Computed values

SiBr2Cl4 in C2 by r²SCAN+rVV10 → calculated Kane energy at the minimum direct band gap 2.58 eV
ScOBr in Pmmn by r²SCAN+rVV10 → calculated Kane energy at the minimum direct band gap 0.21 eV
monoclinic Ge2Cl3F in Cm, no. 8 by r²SCAN+rVV10 → calculated Kane energy at the minimum direct band gap 4.66 eV
Ge2TeSe in R3m by r²SCAN → calculated Kane energy at the minimum direct band gap 2.22 eV